Crystal & Symmetry & System & Theory & Remark & Result \\
\hline
titanium diboride (TiB2) & P6/mmm & Ta impurity, element-rich limits at μi = μi(pure element) or where a vacancy formation energy reaches zero, other compounds neglected & r²SCAN & this method missed its lab check; may not be converged with the cell's size; this route is in doubt & equilibrium activation energy for diffusion by the Ti vacancy mechanism, relative to its most stable site (Ti-rich limit) 12.57 eV; activation energy for Ti-vacancy-mediated diffusion at equilibrium under B-rich conditions, referenced to the most stable site 9.21 eV \\
dititanium nitride (Ti2N) & P4_2/mnm & Ir impurity, element-rich limits at μi = μi(pure element) or where a vacancy formation energy reaches zero, other compounds neglected & optB86b-vdW on r²SCAN geometries & the same calculation in r2SCAN missed its lab check & equilibrium activation energy for diffusion by the Ti vacancy mechanism, relative to its most stable site (Ti-rich limit) 5.61 eV; activation energy for Ti-vacancy-mediated diffusion at equilibrium under N-rich conditions, referenced to the most stable site 3.43 eV \\